Simulation summary

Compound	Space group	System	Theory	Result
tetragonal ordered AlAs0.8Sb0.2	I-4, No. 82	ε_[001] = +1.5%, uniaxial	r2SCAN	conduction-band effective mass 0.32 mₑ
Ta2Pt	I4/mmm	-	PET-OMat-S (machine-learned potential)	cell volume per atom 17.1 A^3/atom
WMoRuCu	Pmm2	-	LDA	mean density of states in a window of roughly ±0.2 eV centred on EF 0.752 states/eV per atom; Fermi-surface average of vF 3.946 10⁵ m/s
orthorhombic Ni3CoMn2	Cmmm, No. 65	-	r2SCAN	net magnetic moment μ 1.82 μB/atom
tetragonal Ru3NbTaCa	I4/mmm, No. 139	-	PBEsol+DMFT	largest lasting magnetic moment of any d shell in the paramagnetic regime 0.081 μ_B; largest equal-time local magnetic moment of any d shell 1.698 μ_B; quasiparticle mass enhancement factor m*/mb 1.130
TiVCr2N4	P2/m	-	MACE-MPA-0 (machine-learned potential)	maximum zone-centre vibrational frequency of the computational cell 524.8 1/cm; total-energy difference E − E(ordered Pmmm) -1.979 meV/atom
Cs2Cu2ZrTe4	C222	-0.75% biaxial strain in the (001) plane	WC	theoretical band-gap energy 1.25 eV
trigonal Cu2Pt2Co	P-3m1, No. 164	ε_[0001] = +1.2%, uniaxial	PBEsol+DMFT	largest lasting magnetic moment of any d shell in the paramagnetic regime 1.747 μ_B; largest equal-time local magnetic moment of any d shell 1.929 μ_B